First-principles data

Cl-terminated Si(001)-(2×1), reaction SiH4(g) + Cl* → H* + SiH3Cl(g) (exchange with a surface group; the two bonds swap partners) at a surface Ge atom next to Ge, 2.36 nm² cell by r2SCAN+rVV10 (remark: other bonds change too) => length of the new H-Ge bond in the product 1.53 Å